crystal, symmetry, system, theory, remark, average volume per atom [Å³/atom]
orthorhombic CdHg3S2TeSe, Imm2, "Imm2 ordering, 100% unlike pairs", PBEsol, -, 28.4
TiAu4, I4/m, -, EAM (force field), -, 17.4
hexagonal HfGe, P6_3/mmc, -, TM, -, 20.1
trigonal SnSi5, P-3m1, -, WC, -, 21.8
VNi2Al, P4/mmm, +2% biaxial strain in the (001) plane, MS-PBEl, -, 11.9
hexagonal TaCu3Al2, P6_3/mmc, -, SevenNet-0 (machine-learned potential), -, 13.9
tetragonal Zr2FeIr2CoAl2, P-4m2, "ε_[001] = +1.5%, uniaxial", r2SCAN, doubtful, 15.0
monoclinic Sr3Pd3Ga2Sn, Cm, -, PBEsol, -, 22.7